uranium trisilicide (USi$_3$) (Pm$\bar{3}$m) / GGA-PBEsol / average DOS within approximately ±0.4 eV of the Fermi level 0.807 states/eV per atom
Fe$_4$MnV$_5$ (P4/mmm) / SevenNet-0 (machine-learned potential) (remark: without LO-TO splitting) / ω$_{max}$(Γ) 264 cm-1
GaPtIrMn (I$\bar{4}$m2), neutral point defect Pt$_{\mathrm{Ga}}$, 32-atom simulation cell / GGA-PBEsol / average DOS within approximately ±0.4 eV of the Fermi level 0.415 states/eV per atom / spin polarisation in the vicinity of the Fermi level 1.30 % / net magnetic moment of the simulation cell (spin only) 1.082 Bohr magnetons / maximum spin magnetic moment on a single atom 3.494 Bohr magnetons
MgSn5 (P-62m), (10-10) surface, 14.8 Å film / HSE / E$_{vac}$ − E$_F$ 4.16 eV
Ni$_5$S$_5$O$_3$ (Cm) / GGA-PBEsol (remark: doubtful: the cell and its end members may not have kept one structure) / alloy formation enthalpy from the C2/m parent compounds Ni$_5$O$_8$ and Ni$_5$S$_8$ 84.36 meV atom⁻¹
AlGaBP$_3$ (P1) / PET-OMat-S (machine-learned potential) / bulk modulus 98 GPa
ordered W$_{0.25}$Mo$_{0.75}$P$_{1.5}$Sb$_{0.5}$ (Cm) / HSE / average DOS within approximately ±0.4 eV of the Fermi level 0.126 states/eV per atom
Ti$_6$N$_5$ (C2/m) / PET-MAD-S 1.6 (machine-learned potential) (remark: without LO-TO splitting) / ω$_{max}$(Γ) 616 cm-1
Ti2Ru5Al3 (P2/m), (110) surface, 11.1 Å film / PET-OMat-S (machine-learned potential) / E$_{surf}$ 2.53 J/m2
Pt$_2$PdF$_9$ (P321) / PET-MAD-S 1.6 (machine-learned potential) / maximum zone-centre vibrational frequency of the computational cell 552.7 cm-1
RhIrSr$_6$ (Amm2), neutral point defect V$_{\mathrm{Sr}}$ (site 1 of 4), 24-atom simulation cell / mTASK / average DOS within approximately ±0.4 eV of the Fermi level 0.532 states/eV per atom
ordered Hg$_{0.375}$Zn$_{0.625}$S$_{0.125}$Se$_{0.875}$ (Pm) / r²SCAN / cell length a 8.250 Å / unit-cell edge length b 4.101 Å / unit-cell edge length c 12.36 Å